Mn2CoZn (space group No. 216) by SOGGA (remark: not the ground state) => theoretical band gap 0.0 eV
alpha-Zn2V2O7, at a pressure of 3 GPa by hybrid DFT (HSE06) => theoretical band gap 3.8 eV
ordered Cs0.5Na0.5Mg0.5Cd0.5Bi (space group No. 25) by DFT (r2SCAN) (remark: doubtful: the gap is so narrow that the bands may be crossed or inverted) => theoretical band gap 0.1 eV
Ta2MoS4Se2 (space group No. 187), (0001) biaxial strain, ε = +3% by DFT-LDA => theoretical band gap 0.0 eV
NiSn2 (space group No. 140) by hybrid DFT (HSE06) => theoretical band gap 0.0 eV
BaSrGeS4 (space group P21/m), -2.4% uniaxial strain along [100], other dimensions held by DFT (r2SCAN) => theoretical band gap 3.0 eV
C5H8F4N2O (space group No. 15), at a pressure of 0.5 GPa by GLLB-SC => theoretical band gap 7.1 eV
Xe (space group No. 229), at a pressure of 1.5 GPa by TPSSh => theoretical band gap 7.5 eV; vs observed: Xe (solid, Fm-3m) at ambient pressure: band gap = 9.33 eV
NiCuSn (space group No. 74), at a pressure of 4.5 GPa by DFT (PBEsol) => theoretical band gap 0.0 eV
ZnTe (space group No. 160) by PBE0-1/3 => theoretical band gap 3.4 eV; vs observed: ZnTe (phase not stated): band gap = 2.26 eV (300 K, direct; zincblende and wurtzite not distinguished)
S (space group No. 15) by PBEsol0 => theoretical band gap 3.8 eV; vs observed: S (native sulfur, Fddd): band gap = 2.6 eV (approximate)
ZrNbPt2Pd4 (space group No. 123) by hybrid DFT (HSE06) => theoretical band gap 0.0 eV